First-principles data

Crystal	Symmetry	Case	Functional	Remark	Result
La3 N3 O4 Ti2	#119	-	r2SCAN+D3(BJ)	-	computed lowest direct band-gap energy E_dir 1.390 eV
Cd1 Pb1 S1 Se1	#160	+1.6% biaxial strain in the (0001) plane	HSE06	-	computed E_gap 1.04 eV
Mn1 Te1	#194	+3% biaxial strain in the (11-20) plane, other dimensions held	PBEsol	doubtful	longest center-to-vertex distance in the Mn coordination polyhedron 3.188 Å
Cd1 Cu2 O4 Sn1	#12	-2% biaxial strain in the (001) plane	PBEsol+U	-	E(ε) − E(0) 7.532 meV/atom; average in-plane stress (tensile positive) -4.137 GPa
Co1 Ni1 Si4	#123	+1% uniaxial strain along [001]	GFN1-xTB (tight binding)	without LO-TO splitting	highest-frequency Γ mode without LO–TO splitting 354 cm⁻¹
C1 Ge4 Si4 Zr1	#44	-	r2SCAN	-	ΔH_f 0.11 eV/atom
ordered Zr₀.₅Ti₀.₅Te₂	-	sheet, +1.2% biaxial strain in its plane	PBEsol	-	work function φ 4.94 eV
Hf1 N5 Nb1 Ti3	#160	-	PBE	-	volume 10.3 Å³/atom
Cu1 H2 Li1	#123	-	MACE-MPA-0 (machine-learned potential)	-	volume 7.4 Å³/atom
ordered ZnS₀.₅Se₀.₅	#156	-1.2% biaxial strain in the (0001) plane	PBEsol	-	electron effective mass m* 0.14 m_0
ordered Ge₁.₅Si₁.₅N₄	#146	-	PBE	doubtful: it includes the strain energy of another functional's geometry	ΔH_f -0.46 eV/atom
Al1 Mn7 Sc4	#164	-2% uniaxial strain along [11-20]	PBEsol	-	volume 13.7 Å³/atom